| crystal | space group | functional | E(VB) − E(VB−1) [eV] |
|---|---|---|---|
| YAg3Cl6 | R-3 | r²SCAN+rVV10 | 0.00 |
| Na6W6O19(SeO3)2 | C2 | r2SCAN | 0.00 |
| Al2BiP | I-42d | r²SCAN+rVV10 | 0.11 |
| trigonal CsKPdCl<sub>6</sub> | #149 | r²SCAN+rVV10 | 0.00 |
| cubic rubidium auride (RbAu) | #221 | r2SCAN | 2.29 |
| triclinic Li<sub>2</sub>LaAlH<sub>8</sub> | #2 | r2SCAN | 0.43 |
| monoclinic K<sub>3</sub>SmTb<sub>2</sub>O<sub>6</sub> | #12 | r2SCAN | 0.00 |
| monoclinic CsBiP<sub>2</sub>S<sub>6</sub> | #4 | r²SCAN+rVV10 | 0.00 |
| triclinic C<sub>5</sub>H<sub>6</sub>F<sub>6</sub>O<sub>2</sub> | #1 | r²SCAN+rVV10 | 0.01 |
| cubic Rb<sub>2</sub>SrCdF<sub>6</sub> | #225 | r2SCAN | 0.00 |
| CdTiO3 | Pnma | r2SCAN | 0.01 |
| monoclinic RbTl<sub>2</sub>IF<sub>2</sub> | #11 | r²SCAN+rVV10 | 0.23 |
| stannite-type Cu<sub>2</sub>CdSiTe<sub>4</sub> | - | r²SCAN+rVV10 | 0.00 |
| monoclinic erbium(III) sulfide (Er<sub>2</sub>S<sub>3</sub>) | #11 | r2SCAN | 0.36 |
| tetragonal Rb<sub>2</sub>AgMg<sub>2</sub>F<sub>7</sub> | #139 | r2SCAN | 0.06 |
| hexagonal Dy<sub>3</sub>WO<sub>6</sub>(BO<sub>3</sub>) | #173 | r2SCAN | 0.00 |
| monoclinic Rb<sub>4</sub>KReO<sub>6</sub> | #12 | r2SCAN | 0.00 |
| cubic cesium silver bismuth iodide (Cs<sub>2</sub>AgBiI<sub>6</sub>) | #225 | r²SCAN+rVV10 | 0.38 |
| KBrCl | C2/m | r²SCAN+rVV10 | 0.07 |
| monoclinic C<sub>10</sub>H<sub>16</sub>Cl<sub>5</sub>Cu<sub>3</sub>N<sub>4</sub>Se<sub>2</sub> | #15 | r²SCAN+rVV10 | 0.00 |
| C12H15NOS | P-1 | r²SCAN+rVV10 | 0.12 |
| cubic Na<sub>2</sub>NiH<sub>6</sub> | #225 | r2SCAN | 0.00 |
| orthorhombic C<sub>8</sub>H<sub>8</sub>Cl<sub>4</sub>N<sub>4</sub>Pt | #64 | r²SCAN+rVV10 | 0.00 |
| triclinic silica (SiO<sub>2</sub>) | #2 | r2SCAN | 0.01 |